MgFeO4 [Pnc2] by MACE-MPA-0 (machine-learned potential) (remark: without LO-TO splitting) -> highest optical phonon frequency at Γ 498 1/cm
BiSb3Ge2O10 [P1] by MACE-MPA-0 (machine-learned potential) -> Debye temperature ΘD from the average sound velocity 238.4 K
Ag2SrI4 [C2/m] by DD-r2SCANH -> calculated minimum direct energy gap 4.550 eV
Ga2Al5As2Sb5 [R3m] by DFT (PBEsol) (remark: doubtful: the gap is so narrow that the bands may be inverted) -> electron effective mass m* 0.07 m_e
FeSi2 [P4/mmm], +2% strain applied along the [001] axis by HSE06 hybrid DFT -> lowest zone-center optical phonon frequency (negative if imaginary) 229.1 1/cm
ordered NaBr0.75Cl0.25 [Amm2] by r2SCAN meta-GGA (remark: doubtful: two programs disagree under PBEsol) -> lattice parameter a 4.739 Å, lattice parameter b 10.97 Å, lattice constant c 10.70 Å
In5N4Sb [I-4] by GFN1-xTB (tight binding) -> Hill-averaged shear modulus GH 16.07 GPa, Young's modulus (Voigt–Reuss–Hill average) 44.45 GPa, elastic constant C11 82.71 GPa, elastic constant C12 50.70 GPa, elastic constant C13 54.02 GPa, elastic constant C33 90.52 GPa
AgCo2BO4 [I-42m] by HSE06 hybrid DFT (remark: not the ground state) -> mean atomic volume 10.4 Å^3/atom
HfNbC2 [R3m] by HSE06 hybrid DFT -> lowest zone-center optical phonon frequency (negative if imaginary) 138.6 1/cm
MgBeZn4Se2Te4 [Cm] by r2SCAN meta-GGA -> one-third of the trace of the high-frequency dielectric tensor 6.806, orientationally averaged refractive index in the long-wavelength limit 2.609
ordered Mg0.5Zn0.5S [P3m1], +3% strain applied along the [1-100] axis by PBEsol+U -> mean atomic volume 20.8 Å^3/atom
NaYSeTe [I212121], under biaxial strain of +0.8% in the (001) plane by r2SCAN meta-GGA -> lattice parameter a 7.563 Å, lattice parameter b 7.620 Å, lattice constant c 9.367 Å, density 3.918 g/cm3, mean NN distance 2.836 Å, shortest Te–neighbor distance in the first coordination shell 2.974 Å
yavapaiite-type BaZrP2O8 by r2SCAN meta-GGA -> lowest zone-center optical phonon frequency (negative if imaginary) 42.65 1/cm, one-third of the trace of the high-frequency dielectric tensor 2.891, orientationally averaged refractive index in the long-wavelength limit 1.700
HfTiNbAu [P4mm] by r2SCAN meta-GGA -> lattice parameter a 3.345 Å, lattice constant c 6.528 Å, density 11.74 g/cm3, mean NN distance 2.843 Å
Ca3Sn2PbTe6 [C2/m], under biaxial strain of +0.5% in the (001) plane by HSE06 hybrid DFT -> lattice parameter a 14.39 Å, lattice parameter b 6.431 Å, lattice constant c 9.029 Å, density 5.573 g/cm3, mean NN distance 3.183 Å, shortest Te–neighbor distance in the first coordination shell 3.158 Å
BeCdSi2As4 [I-4], under uniaxial strain of -2.25% in the [001] direction, other dimensions fixed by HSE06 hybrid DFT (remark: without LO-TO splitting) -> highest optical phonon frequency at Γ 492 1/cm
Ga4AsBi3 [P-43m] by HSE06 hybrid DFT -> mean atomic volume 29.6 Å^3/atom
FrInTe2 [P63/mmc], lattice fixed to that of FrLuTe2 by HSE06 hybrid DFT -> mean NN distance 3.254 Å, average In-site bond length (6 nearest neighbors) 3.039 Å
Mg2PbSiP4 [I-4] by r2SCAN meta-GGA -> lowest zone-center optical phonon frequency (negative if imaginary) 90.85 1/cm
In2MnSnS4 [I-42m] by HSE06 hybrid DFT -> magnetic moment per atom 0.00 μB per atom
ordered Ga0.25Al0.75Sb [Pmm2] by SevenNet-l3i5 (machine-learned potential) -> mean atomic volume 30.1 Å^3/atom
MgCuZnCdSe4 [I-4] by r2SCAN meta-GGA (remark: without LO-TO splitting) -> highest optical phonon frequency at Γ 279 1/cm
wurtzite BeO [P63mc] by DFT (PBEsol) -> lowest zone-center optical phonon frequency (negative if imaginary) 323.7 1/cm, mean phonon thermal conductivity κph at a temperature of 300 K 367.7 W/m·K, phonon thermal conductivity κph in the plane normal to c at room temperature 368.6 W/m·K, c-axis phonon thermal conductivity κph at room temperature 366.0 W/m·K, lattice thermal conductivity (κxx + κyy + κzz)/3 at room temperature with one isotope per element 375.6 W/m·K [experiment: thermal conductivity 2.1 W/(cm K) (density 2.8 g/cm3), thermal conductivity 370 W/(m K) (bromellite, in the basal plane), thermal conductivity 250 W/(m K) (substrate)]
MnSc2S2Se2 [P1] by PET-OMat-S (machine-learned potential) -> mean atomic volume 27.4 Å^3/atom